Simulation summary

Q: What does r2SCAN+rVV10 give for Ga6SeTe8 in P3m1 (on the lattice of Sb6SeTe8)?
A: The DOS near E_F (about ±0.4 eV) is 0.404 states/eV per atom.

Q: What does PBEsol+DMFT give for HfNiPt2 in I4/mmm?
A: The largest paramagnetic-state d-shell local moment at long times is 0.196 μB, the largest instantaneous d-electron local moment is 1.018 μB and the mass enhancement factor is 1.359.

Task: estimate the CHGNet 0.3.0 (machine-learned potential) result for perovskite-type BNdRh3.
Answer: bulk modulus K 152 GPa

Task: estimate the MACE-MPA-0 (machine-learned potential) result for Mo3Ti in Fm-3m.
Answer: average volume per atom 15.8 Å3/atom